LAK on r2SCAN geometries run on amorphous InGaZnO4 (cooled at 270 K/ps), O atom (bonded to 2 In and 1 Zn; 2.67 Å from the defect) at interstitial H (charge -1; as H on metal; nearest metals Zn at 1.7 Å, In at 1.8 Å, Ga at 3.0 Å, Zn at 3.0 Å and Ga at 3.5 Å) (remark: such values missed their lab check; a learned potential made the glass; usually not the lowest form at this charge) finished: quadrupole coupling C_Q of ¹⁷O = 4.75 MHz